| Crystal | System | Method | Remark | Result |
|---|---|---|---|---|
| C on N's site with added H near the interface of SiO2 on the polar faces of GaN | 3.9 Å into the GaN from its (0001) gallium-face interface with SiO2 (interface 1) | HSE06 | one site in one model; not checked against measurements | energy released on binding a free H atom, with the defect in charge state +1 both before and after 3.26 eV; energy released on binding a free H atom, with the defect in charge state 0 both before and after 3.40 eV; binding energy (BE) relative to gas-phase atomic H (EF − E_VBM = 0 in GaN, positive means bound) 3.26 eV; Eb vs. free H atom (EF = Ev + Eg/2 in GaN, > 0 if bound) 2.66 eV; energy released on binding a free H atom with the Fermi level at the bottom of the GaN conduction band 1.05 eV |
| N_Si–H complex near the SiO2/Si(001) interface (model 3) | 7.3 angstroms inside the silicon from interface 1 | HSE06 | one site in one model; not checked against measurements | energy released on binding a free H atom, with the defect in charge state +1 both before and after 2.27 eV |
| C_O+H near the a-SiO2/a-InGaZnO4 interface (model 2) | distance from interface 1 into the amorphous InGaZnO4: 6.6 Å | r2SCAN | one site in one model; includes a wider rearrangement of the stack; an unsure charge correction; a nearby site is lower; a lower state of another sort isn't counted; its depth differs with its charge; not checked against measurements | energy released on binding a free H atom, with the defect in charge state +3 both before and after 0.86 eV |
| substitutional N on an O site with added H near the amorphous Al2O3/amorphous InGaZnO4 interface | distance from interface 2 into the amorphous InGaZnO4: 6.6 Å | HSE06 | one site in one model; includes a wider rearrangement of the stack; an unsure charge correction; the passivant doesn't stay bonded at the defect; not checked against measurements | energy released on binding a free H atom, with the defect in charge state +5 both before and after 1.88 eV; energy released on binding a free H atom, with the defect in charge state +4 both before and after 2.89 eV; energy released on binding a free H atom, with the defect in charge state +3 both before and after 3.22 eV |
| Si on Ga's site with added H near the interface of Al2SiO5 on GaN(0001) | 3.5 Å into the GaN from its (0001) gallium-face interface with Al2SiO5 (interface 1) | HISS | one site in one model; the passivant doesn't stay bonded at the defect; not checked against measurements | energy released on binding a free H atom, with the defect in charge state +1 both before and after -0.92 eV; binding energy (BE) relative to gas-phase atomic H (EF − E_VBM = 0 in GaN, positive means bound) 3.15 eV; Eb vs. free H atom (EF = Ev + Eg/2 in GaN, > 0 if bound) 1.12 eV |
| interfacial In dangling bond backed by two P and one O, with H added, in HfO2 on In-terminated InP(001) | in the InP layer, 1.0 Å from its lower cation-terminated (001) boundary with HfO2 (interface 2) | r2SCAN | one site in one model; the carrier is trapped on other atoms nearby; a lower structure may be missing; a form with H as a separate proton is probably lower; not checked against measurements | energy released on binding a free H atom, with the defect in charge state 0 both before and after 2.47 eV |
| C on O's site with added H near the interface of amorphous SiO2 on β-Ga2O3(-201) | 3.2 Å deep, β-Ga2O3 side of interface 1 | HSE06 | one site in one model; includes a wider rearrangement of the stack; an unsure charge correction; not checked against measurements | energy released on binding a free H atom, with the defect in charge state +4 both before and after 0.64 eV |
| V_Ga + H near the Al2O3/GaN(0001) interface | 0.8 Å into the GaN from its (0001) gallium-face interface with Al2O3 (interface 1) | HSE06 | one site in one model; includes a wider rearrangement of the stack; not checked against measurements | energy released on binding a free H atom, with the defect in charge state -2 both before and after 4.86 eV; energy released on binding a free H atom with the Fermi level at the bottom of the GaN conduction band 3.83 eV |
| As vacancy plus H close to the interface between Al2O3 and the cation-terminated (001) face of In0.5Ga0.5As | distance into In0.5Ga0.5As from interface 1: 2.0 Å (upper cation-terminated (001) face of In0.5Ga0.5As, Al2O3 overlayer) | r2SCAN | one site in one model; the passivant doesn't stay bonded at the defect; includes a wider rearrangement of the stack; its depth differs with its charge; not checked against measurements | energy released on binding a free H atom, with the defect in charge state +2 both before and after 3.31 eV |
| V_O–H complex near the o-Hf0.5Zr0.5O2(100)/a-SiO2 interface | distance from interface 1 into the amorphous SiO2: 5.7 Å | HISS | one site in one model; not checked against measurements | energy released on binding a free H atom, with the defect in charge state 0 both before and after 1.88 eV; binding energy (positive if bound) relative to a free H atom (Fermi level at the CBM of orthorhombic Hf0.5Zr0.5O2) 2.28 eV |
| V_O + H near the interface of a-HfO2 on a-SiO2 (model 2) | distance from interface 1 into the amorphous HfO2: 0.3 Å | r2SCAN | one site in one model; not checked against measurements | energy released on binding a free H atom, with the defect in charge state +1 both before and after 4.02 eV; energy released on binding a free H atom, with the defect in charge state 0 both before and after 1.92 eV; binding energy Eb referenced to an isolated H atom, positive for a bound state, for the Fermi level at the conduction band minimum of amorphous HfO2 3.22 eV |
| C on O's site with added H near the interface of amorphous Al2O3 on β-Ga2O3(-201) | 0.8 Å deep, β-Ga2O3 side of interface 1 | HISS | one site in one model; includes a wider rearrangement of the stack; the passivant doesn't stay bonded at the defect; an unsure charge correction; not checked against measurements | energy released on binding a free H atom, with the defect in charge state +5 both before and after 3.55 eV |